Calculated properties

CrMnSe4 in C2/m, no. 12 by HSE06 hybrid DFT → net moment 0.9 μB per atom
Tl2NiCl5 in I4mm by DFT-LDA → net moment 0.1 μB per atom
Eu2MgZnAl6 in C222, no. 21, +3% biaxial (100) strain at constant perpendicular cell length by HSE06 hybrid DFT → net moment 1.4 μB per atom
NiPd2Fe in P4/mmm, no. 123 by HSE03 → net moment 1.3 μB per atom